SrRhBi intermetallic (P21/m), (0 1 0)-oriented surface, 11.3 Å film by r2SCAN => D(E) averaged from about 0.2 eV below to about 0.2 eV above E_F 0.593 states/eV per atom
Rh3Pt7 intermetallic (C2/m) by PBEsol => D(E) averaged from about 0.2 eV below to about 0.2 eV above E_F 1.762 states/eV per atom, polycrystalline shear modulus in the Voigt-Reuss-Hill approximation 103.0 GPa, E_VRH 276.5 GPa, VRH Poisson's ratio 0.342, speed of sound (longitudinal, polycrystalline) 4.739 km/s, polycrystalline shear wave velocity 2.323 km/s
CrCo5 intermetallic (C2/m) by PBEsol (remark: doubtful) => D(E) averaged from about 0.2 eV below to about 0.2 eV above E_F 1.324 states/eV per atom, spin polarization ratio near the Fermi energy -37.76 %, polycrystalline shear modulus in the Voigt-Reuss-Hill approximation 133.1 GPa, E_VRH 332.7 GPa, largest single-site spin moment (m_max) 1.298 μ_B, VRH Poisson's ratio 0.249
VMn5Ga4 intermetallic (P4/mmm) by PBEsol => D(E) averaged from about 0.2 eV below to about 0.2 eV above E_F 0.687 states/eV per atom, spin polarization ratio near the Fermi energy -37.43 %, largest single-site spin moment (m_max) 2.381 μ_B
CoPt3Se8 (cobalt platinum selenide) (R-3m), 2D slab, 2 layers by r2SCAN+rVV10 => D(E) averaged from about 0.2 eV below to about 0.2 eV above E_F 0.410 states/eV per atom
NiTi (P21/m), (001) surface, 4.6 Å film by LDA => D(E) averaged from about 0.2 eV below to about 0.2 eV above E_F 1.201 states/eV per atom
LaSn intermetallic (Cmcm), (0 0 1)-oriented surface, 8.8 Å film by TM => D(E) averaged from about 0.2 eV below to about 0.2 eV above E_F 0.819 states/eV per atom
VRu2Zn intermetallic (Fm-3m), (1 1 0)-oriented surface, 4.2 Å film by PBEsol => D(E) averaged from about 0.2 eV below to about 0.2 eV above E_F 1.249 states/eV per atom
ZrTaSnSe6 (Cm), sheet, 2 layers by HSE06+D3(BJ) => D(E) averaged from about 0.2 eV below to about 0.2 eV above E_F 0.195 states/eV per atom
SrCa8Pd6 (R-3), (0001) surface, 12.0 Å film by r2SCAN => D(E) averaged from about 0.2 eV below to about 0.2 eV above E_F 0.468 states/eV per atom
LaFe2C2 (lanthanum iron carbide) (Fddd) by HSE06 => D(E) averaged from about 0.2 eV below to about 0.2 eV above E_F 0.356 states/eV per atom
Sc2ZrIn intermetallic, (100) slab, about 13 Å thick ({110} on the underlying tetragonal axes), with Li for the outermost Sc by HSE06 => D(E) averaged from about 0.2 eV below to about 0.2 eV above E_F 1.095 states/eV per atom
BaPd2Au intermetallic (R-3m), (10-10)-oriented surface, 5.3 Å film by r2SCAN+SOC => D(E) averaged from about 0.2 eV below to about 0.2 eV above E_F 0.383 states/eV per atom
Sc2SbTe (R-3m), (11-20) surface, 4.1 Å film by LDA => D(E) averaged from about 0.2 eV below to about 0.2 eV above E_F 0.891 states/eV per atom
Nb8In intermetallic (I4/mmm) by r2SCAN+rVV10 => D(E) averaged from about 0.2 eV below to about 0.2 eV above E_F 0.976 states/eV per atom
Hf2CuSi4 (hafnium copper silicide) (Cmcm), (0 0 1)-oriented surface, 7.3 Å film by HSE06 => D(E) averaged from about 0.2 eV below to about 0.2 eV above E_F 0.336 states/eV per atom
Ca2PdIn (P4/mmm), (110) surface, 7.4 Å film by HSE06 => D(E) averaged from about 0.2 eV below to about 0.2 eV above E_F 0.626 states/eV per atom
NiAuSn3 intermetallic (P21/c), (0 0 1)-oriented surface, 8.4 Å film by PBEsol => D(E) averaged from about 0.2 eV below to about 0.2 eV above E_F 0.378 states/eV per atom
Co, (0001) slab, about 10 Å thick, with Rh for the outermost Co by WC => D(E) averaged from about 0.2 eV below to about 0.2 eV above E_F 1.343 states/eV per atom, spin polarization ratio near the Fermi energy -17.10 %, largest single-site spin moment (m_max) 1.760 μ_B
Sc3Ru2Ga intermetallic (P4/mmm) by N12 => D(E) averaged from about 0.2 eV below to about 0.2 eV above E_F 0.519 states/eV per atom
Ti2CoIn (C2/m), (110) surface, 9.0 Å film by BEEF-vdW => D(E) averaged from about 0.2 eV below to about 0.2 eV above E_F 0.944 states/eV per atom
MgBi2 intermetallic (C2/m), (0 0 1)-oriented surface, 8.6 Å film by r2SCAN (remark: doubtful) => D(E) averaged from about 0.2 eV below to about 0.2 eV above E_F 0.441 states/eV per atom
Ag2Cu7Al3 intermetallic (Imm2), (0 1 0)-oriented surface, 11.1 Å film by HISS (remark: doubtful) => D(E) averaged from about 0.2 eV below to about 0.2 eV above E_F 0.219 states/eV per atom
Sr3PdP4 (strontium palladium phosphide) (Immm), (1 0 0)-oriented surface, 11.5 Å film by HSE06 => D(E) averaged from about 0.2 eV below to about 0.2 eV above E_F 0.434 states/eV per atom